Calculated properties

Crystal	Symmetry	Theory	Result
YSbO4	P21/c	r²SCAN	electron effective mass m* 0.44 mₑ
cubic Ta3NbCo4Ge4	P-43m	PBEsol	bulk modulus B 206 GPa